Ba$_4$O$_{18}$Sb$_3$Sr$_2$Y$_3$ (P1, #1) / DFT (r2SCAN) / E$_{hull}$ 12 meV/atom / crystal binding energy relative to isolated atoms 5.70 eV atom⁻¹ / ρ 6.19 g/cm3 / formation energy E$_f$ calculated with spin–orbit coupling (SOC) -2.934 eV atom⁻¹
Ag$_4$Dy$_3$Sn$_4$ (Immm, #71) / DFT (r2SCAN) / ρ 9.13 g/cm3
Au$_2$EuSi$_2$ (I4/mmm, #139) / r²SCAN+U / average on-site plus induced spin moment μ$_s$ per Eu 7.04 μB
SrRhAg (Imma) / DFT (r2SCAN) / Rh 4d electron count per atom (filled states) 8.8 / Rh 4d-band center vs. E$_F$ (occupied states) -1.67 eV / Ag 4d electron count per atom (filled states) 9.8 / Ag 4d-band center vs. E$_F$ (occupied states) -5.13 eV
Ca3Ga2Ge2 (C2/m) / DFT (r2SCAN) / single-crystal elastic constant C11 97.7 GPa / single-crystal elastic constant C12 21.4 GPa / single-crystal elastic constant C13 28.8 GPa / single-crystal elastic constant C22 108 GPa / single-crystal elastic constant C23 24.2 GPa / single-crystal elastic constant C33 105 GPa
C$_{22}$H$_{26}$O$_4$ (P$\bar{1}$, #2) / r²SCAN+rVV10 / electron DOS effective mass 4.7 m₀ / effective density of states for electrons at T = 300 K 2.6e+20 cm^-3 / energy of the next conduction band above the lowest one 0.02 eV / m$_h$ 8.8 m₀ / hole DOS effective mass 7.0 m₀ / N$_v$ at 300 K 4.7e+20 cm^-3
V4Mo2O13 (P1) / r²SCAN+U shifted to the HSE06 gap / calculated absorption onset relative to the band gap 0.07 eV / threshold energy for direct absorption of 10 per micrometer 1.79 eV / 589 nm absorption coefficient due to k-conserving transitions 17 per μm / photovoltaic efficiency limit of a 0.5 μm film from direct optical transitions 31.3 %
B$_2$CoO$_6$Sr$_2$ (C2/m, #12) / hybrid DFT (HSE06) / largest magnitude of the magnetisation integrated over one Co-centred atomic sphere 2.65 μB
La$_6$Rh$_2$Sn (C2/m, #12) / DFT (r2SCAN) / V/N 29.6 Å³/atom
F$_8$RbSn$_2$V (P$\bar{1}$, #2) / r²SCAN+U+rVV10 / electron band mass 31.00 m₀
Cu6IO8Br (Fm-3m) / hybrid DFT (HSE06) / calculated minimum vertical gap between the valence and conduction bands 2.92 eV / bandgap calculated with spin–orbit coupling (SOC) 2.81 eV
As$_2$O$_8$TaTl (P$\bar{3}$m1, #164) / r²SCAN + SOC / magnitude of the valence-band spin splitting 0.00 meV / valence-band linear Rashba/Dresselhaus spin-splitting coefficient 0.00 eV Å / CB spin splitting 0.00 meV / conduction-band spin-splitting constant α 0.00 eV Å
Ga$_3$GePt$_4$Sr$_2$ (P$\bar{4}$m2, #115) / DFT (r2SCAN) / shortest Pt–Ga distance 2.52 Å / shortest Pt–Ge distance 2.55 Å / shortest Sr–Pt distance 3.33 Å
Al$_2$GaRh$_3$ (P4/mmm, #123) / DFT (r2SCAN) / E$_f$ -1.02 eV atom⁻¹
Sc4SiTe3 (I4/mmm) / DFT (r2SCAN) / reflectance at a wavelength of 450 nm 37 % / reflectance at a wavelength of 550 nm 35 % / reflectance at a wavelength of 633 nm 36 % / reflectance at a wavelength of 650 nm 36 %
Ba$_3$O$_{21}$Ta$_4$Ti$_4$ (C2/c, #15) / DFT (r2SCAN) / electron band mass 0.83 m₀
GeIr$_2$Ni (Fmmm, #69) / DFT (r2SCAN) / average net Bader charge per Ir atom -0.45 e / average net Bader charge per Ni atom 0.21 e / average net Bader charge per Ge atom 0.68 e
AuLa$_2$Zn$_5$ (Cmcm, #63) / DFT (r2SCAN) / perceptual lightness L* 82 / a* coordinate in CIELAB color space 1 / b* coordinate in CIELAB colour space 2 / CIE 1976 a,b chroma 2
AcCl$_8$KPb$_2$ (Pmmm, #47) / hybrid DFT (HSE06) / calculated minimum vertical gap between the valence and conduction bands 4.36 eV / bandgap calculated with spin–orbit coupling (SOC) 3.90 eV / calculated min. direct gap (incl. SOC) 3.90 eV
CdF$_8$Na$_2$Ti (Cmmm, #65) / r²SCAN shifted to the HSE06 gap / threshold energy for direct absorption of 1 per micrometer 5.60 eV / calculated absorption onset relative to the band gap 0.11 eV / threshold energy for direct absorption of 10 per micrometer 7.29 eV / 589 nm absorption coefficient due to k-conserving transitions 0.00 per μm / photovoltaic efficiency limit of a 0.5 μm film from direct optical transitions 0.0 %
AsBiPd$_2$ (R$\bar{3}$m, #166) / DFT (r2SCAN) / reflectance at a wavelength of 450 nm 56 % / reflectance at a wavelength of 550 nm 62 % / reflectance at a wavelength of 633 nm 69 % / reflectance at a wavelength of 650 nm 69 %
Y8GeAs3Te4 (R-3m) / r²SCAN+rVV10 / interband ε$_2$ at 0.5 eV 1.3 / interband ε$_2$ at 0.75 eV 0.97 / interband ε$_2$ at 1 eV 0.83 / interband ε$_2$ at 1.25 eV 3.9 / interband ε$_2$ at 1.5 eV 3.4 / interband ε$_2$ at 2 eV 6.3
spinel Ge$_3$Li$_2$NiO$_8$ / r²SCAN+U / slope of E$_g$ versus pressure 35.0 meV/GPa / calculated change in band gap per unit volumetric strain -5.18 eV / calculated rate of change of the minimum vertical gap with the natural logarithm of volume -5.23 eV / logarithmic volume derivative of the magnetic moment -0.02 / bulk modulus 148 GPa
Al$_2$Ni$_3$Y (P6/mmm, #191) / DFT (r2SCAN) / ħω_p (intraband, unscreened) 4.23 eV / minimum principal-axis bare plasma energy ħω_p,min 1.91 eV / lowest plasmon excitation energy 15.63 eV / Q$_{LSP}$ (−ε′/ε″) at 633 nm 0.56 / solar absorptance α$_s$ (opaque) 37 % / luminous transmittance of a 10 nm thick film 32 %
Ca$_2$Ni$_4$P$_3$Zn (P$\bar{4}$m2, #115) / DFT (r2SCAN) / bulk resistivity times mean free path along the axis where the product is largest 19.5 ×10⁻¹⁶ Ω m²
Dy$_2$Rb$_3$S$_6$Sm (C2/m, #12) / r²SCAN+rVV10 shifted to the HSE06 gap (remark: 4f levels left out) / threshold energy for direct absorption of 1 per micrometer 3.79 eV / calculated absorption onset relative to the band gap 0.62 eV / threshold energy for direct absorption of 10 per micrometer 3.87 eV / 589 nm absorption coefficient due to k-conserving transitions 0.00 per μm / photovoltaic efficiency limit of a 0.5 μm film from direct optical transitions 0.3 %
CrS$_8$Ta$_4$ (P6$_3$/mmc, #194) / DFT (r2SCAN) / logarithmic volume derivative of the magnetic moment 1.47 / bulk modulus 81.2 GPa
PbPd$_2$Sm$_2$ (P4/mbm, #127) / DFT (r2SCAN) / mean Bader atomic volume of samarium 18.9 Å³ / mean Bader atomic volume of palladium 24.0 Å³ / mean Bader atomic volume of lead 31.0 Å³
Ba$_6$Co$_2$N$_6$O (R$\bar{3}$, #148) / DFT (r2SCAN) / average net Bader charge per Ba atom 1.37 e / average net Bader charge per Co atom 0.87 e / average net Bader charge per O atom -1.44 e / average net Bader charge per N atom -1.40 e
ordered Hf$_{0.5}$Zr$_{0.5}$CoSb (Pm, #6) / DFT (r2SCAN) / Sb 5s electron count per atom (filled states) 1.5 / DOS-weighted average of E − E$_{VBM}$ over occupied Sb 5s states -9.90 eV / Sb 5p electron count per atom (filled states) 3.6 / DOS-weighted average of E − E$_{VBM}$ over occupied Sb 5p states -3.38 eV
Ac$_3$CuGa$_2$O$_9$ (P$\bar{3}$m1, #164) / hybrid DFT (HSE06) / calculated E$_{gap}$ 1.96 eV
C20H14CuO10 (P-1) / hybrid DFT (HSE06) / calculated minimum vertical gap between the valence and conduction bands 3.45 eV